Simulation summary

With r²SCAN, we obtain for MAX-phase Ti₂AlN (remark: not checked against measurements) a product ρλ of resistivity and mean free path (constant mean free path, along a) of 13.5 ×10⁻¹⁶ Ω m², a product ρλ of resistivity and mean free path (constant mean free path, along c) of 14.3 ×10⁻¹⁶ Ω m² and a product ρλ of resistivity and mean free path (constant mean free path, averaged over directions) of 13.8 ×10⁻¹⁶ Ω m².
Calculations on atomic N adsorbed on hydroxylated monoclinic HfO2(-111), with 2.3 terminal OH and 2.3 bridging OH per nm² (coverage 0.76 per nm²) with ωB97M-V//r2SCAN+rVV10 (remark: not checked against measurements; a bond of the surface opens) yield an adsorption energy (negative if bound) of -1.50 eV and an adsorption energy (against half a free N2 molecule) of 3.50 eV.
With r²SCAN, we obtain for interfacial Si in the Cu(111)/Ta-TaN(0001) coincidence interface (Ta-terminated TaN, WC structure type) (solute on the most compressed Cu site, one per 0.66 nm², 4:3 cell match, 30° rotation, TaN strain -0.6% and -0.6%) (remark: not checked against measurements; an idealized interface, with no sites tried inside the TaN) a segregation energy from a substitutional site in bulk Cu (negative if bound) of -0.05 eV.
With HSE06 on r2SCAN geometries, we obtain for an O atom (bonded to 3 In and 1 Zn; 2.88 Å from the defect) at an O vacancy (charge +2; the missing O was bonded to 3 In and 1 Zn; nearest metals Zn at 2.1 Å, In at 2.5 Å, In at 2.8 Å, In at 2.9 Å and Zn at 3.2 Å) in a-InGaZnO (In:Ga:Zn = 5:1:3) (remark: such values missed their lab check; a learned potential made the glass; includes a lasting rearrangement of the glass) a quadrupole coupling C_Q of ¹⁷O of -3.34 MHz.
With HSE06 on r2SCAN geometries, we obtain for a Ga atom (neighbours O at 1.85, 1.90, 1.93, 1.94 and 2.02 Å; nearest metal In at 3.02 Å; 2.66 Å from the defect) at interstitial H (charge 0; as H on metal; nearest metals In at 2.1 Å, Ga at 2.7 Å, In at 2.8 Å, In at 3.2 Å and Ga at 3.2 Å) in a-In-Ga-O (cation ratio In:Ga = 2:1) (remark: a learned potential made the glass; the structure isn't a minimum in HSE06; this form is never the stable one in HSE06) a net s spin on the atom (in its PAW sphere) of -0.002 electrons, a net p spin on the atom (in its PAW sphere) of -0.003 electrons and a net d spin on the atom (in its PAW sphere) of 0.000 electrons.
Calculations on MoO2Br2 adsorbed on a full inhibitor layer of aniline (bound by aniline + OH* → C6H6N* + H2O; 4.5 per nm²), less one molecule per cell, on amorphous Al₂O₃ with 7.2 OH/nm² (cell footprint 1.11 nm², gas pressure set to 10 Pa) with transition-state theory on rev-vdW-DF2//r2SCAN+rVV10 (remark: not checked against measurements; one patch of a glass that a learned potential made; the slab has a lower form; with estimated vibrations) yield a log10 of the equilibrium fractional coverage by the intact molecule, ignoring reactions (400 °C) of -10.2.
With PBE0-D3(BJ)//ωB97X-D3(BJ), we obtain for the gas-phase ion-pair formation e⁻ + SiBr(NMe2) → Si(NMe2)⁺ + Br⁻ + e⁻ (remark: not checked against measurements) a thermochemical threshold energy at 0 K of 7.06 eV.
Calculations on plasma-free ALD of Ru metal on Ru(0001) by successive pulses of [RuCl₂(CO)₃]2, CH₃CH₂I and H₂ (doses: 10 Pa for 2 s then 100 Pa for 10 s then 100 Pa for 10 s, with 5 s purges) with a mean-field microkinetic model on rev-vdW-DF2 (worse than guessing on published processes) (remark: this model missed its lab check; the model has no sink for the precursor's carbon, so any that stays limits growth) yield a lowest temperature of the ALD window (scanned from 50 to 400 °C) of 125 °C.